DFT results

crystal; symmetry; case; theory; remark; result
CdIn2GeBi4; I-42m, tetragonal; -; MACE-MPA-0 (machine-learned potential); -; "GH 7.90 GPa; polycrystalline Young's modulus (Hill) 21.87 GPa; single-crystal elastic constant C11 39.91 GPa; single-crystal elastic constant C12 29.74 GPa; single-crystal elastic constant C13 27.51 GPa; single-crystal elastic constant C33 35.69 GPa"
SrMgSb; I4/mmm, tetragonal; -; MACE-MPA-0 (machine-learned potential); -; "GH 22.24 GPa; polycrystalline Young's modulus (Hill) 56.13 GPa; single-crystal elastic constant C11 64.18 GPa; single-crystal elastic constant C12 32.68 GPa; single-crystal elastic constant C13 19.72 GPa; single-crystal elastic constant C33 80.73 GPa"
FrLiHgSe2; I-4m2, tetragonal; -; PET-MAD-S 1.6 (machine-learned potential); -; "GH 14.74 GPa; polycrystalline Young's modulus (Hill) 36.88 GPa; single-crystal elastic constant C11 49.02 GPa; single-crystal elastic constant C12 8.77 GPa; single-crystal elastic constant C13 15.07 GPa; single-crystal elastic constant C33 46.85 GPa"
ZrPd7; Fm-3m, cubic; at 3 GPa; GFN1-xTB (tight binding); -; "GH 41.54 GPa; polycrystalline Young's modulus (Hill) 114.2 GPa; single-crystal elastic constant C11 187.2 GPa; single-crystal elastic constant C12 135.2 GPa; single-crystal elastic constant C44 56.85 GPa; Poisson's ratio νH in the Hill approximation 0.375"
Mg2NiLi; Fm-3m, cubic; -; MACE-MPA-0 (machine-learned potential); -; "GH 27.92 GPa; polycrystalline Young's modulus (Hill) 70.54 GPa; single-crystal elastic constant C11 71.46 GPa; single-crystal elastic constant C12 38.73 GPa; single-crystal elastic constant C44 39.93 GPa; Poisson's ratio νH in the Hill approximation 0.263"
Mg5Pd4Pt; P4/mmm, tetragonal; -; MACE-MPA-0 (machine-learned potential); doubtful: it relaxed to a cell whose proportions differ from the given one's by over 8%; "GH 31.69 GPa; polycrystalline Young's modulus (Hill) 85.29 GPa; single-crystal elastic constant C11 107.5 GPa; single-crystal elastic constant C12 84.56 GPa; single-crystal elastic constant C13 83.96 GPa; single-crystal elastic constant C33 109.4 GPa"
AuCu2Li; I-4m2; -; PET-MAD-S 1.6 (machine-learned potential); -; "GH 38.05 GPa; polycrystalline Young's modulus (Hill) 101.4 GPa; single-crystal elastic constant C11 136.4 GPa; single-crystal elastic constant C12 86.62 GPa; single-crystal elastic constant C13 86.25 GPa; single-crystal elastic constant C33 120.5 GPa"
MoPd3; P63/mmc; -; EAM (force field); -; "GH 34.74 GPa; polycrystalline Young's modulus (Hill) 96.85 GPa; single-crystal elastic constant C11 201.1 GPa; single-crystal elastic constant C12 137.7 GPa; single-crystal elastic constant C13 107.4 GPa; single-crystal elastic constant C33 262.5 GPa"
SnPtO4; P2/m, monoclinic; -; WC; -; "GH 78.95 GPa; polycrystalline Young's modulus (Hill) 206.5 GPa; Poisson's ratio νH in the Hill approximation 0.308; polycrystalline longitudinal sound velocity 5.606 km s⁻¹; transverse elastic wave velocity in the polycrystal 2.954 km s⁻¹"
LuAlB2O6; R-3; -; GGA-PBEsol; -; "GH 92.30 GPa; polycrystalline Young's modulus (Hill) 237.2 GPa; single-crystal elastic constant C11 388.1 GPa; single-crystal elastic constant C12 132.8 GPa; single-crystal elastic constant C13 110.2 GPa"
ZrTaW2C4; C2/m, monoclinic; -; MACE-MPA-0 (machine-learned potential); -; "GH 156.3 GPa; polycrystalline Young's modulus (Hill) 395.9 GPa; Poisson's ratio νH in the Hill approximation 0.266; polycrystalline longitudinal sound velocity 6.219 km s⁻¹; transverse elastic wave velocity in the polycrystal 3.510 km s⁻¹; elastic-constant Debye temperature TD 518.7 K"
MgZn5S4Te2; R3, rhombohedral; -; PET-OMat-S (machine-learned potential); -; "GH 24.16 GPa; polycrystalline Young's modulus (Hill) 63.19 GPa; single-crystal elastic constant C11 90.81 GPa; single-crystal elastic constant C12 41.56 GPa; single-crystal elastic constant C13 30.95 GPa; single-crystal elastic constant C33 104.4 GPa"
MgHg3S4; P-43m, cubic; -; BLYP; -; "GH 16.64 GPa; polycrystalline Young's modulus (Hill) 44.26 GPa; single-crystal elastic constant C11 56.12 GPa; single-crystal elastic constant C12 37.18 GPa; single-crystal elastic constant C44 24.25 GPa"
Ba2HgSe2F2; P-4m2, tetragonal; -; SevenNet-0+D3(BJ) (machine-learned potential); -; "GH 18.74 GPa; polycrystalline Young's modulus (Hill) 49.24 GPa; single-crystal elastic constant C11 78.62 GPa; single-crystal elastic constant C12 27.66 GPa; single-crystal elastic constant C13 35.59 GPa; single-crystal elastic constant C33 49.16 GPa"
Na2AlBO4; I-4; -; GGA-PBEsol; -; "GH 56.88 GPa; polycrystalline Young's modulus (Hill) 144.7 GPa; single-crystal elastic constant C11 222.5 GPa; single-crystal elastic constant C12 42.60 GPa; single-crystal elastic constant C13 84.29 GPa"
Al4B2N4AsP; Cm, monoclinic; -; PET-OMat-S (machine-learned potential); -; "GH 93.23 GPa; polycrystalline Young's modulus (Hill) 235.1 GPa; Poisson's ratio νH in the Hill approximation 0.261; empirically predicted hardness HV 14.08 GPa; polycrystalline longitudinal sound velocity 9.098 km s⁻¹; transverse elastic wave velocity in the polycrystal 5.175 km s⁻¹"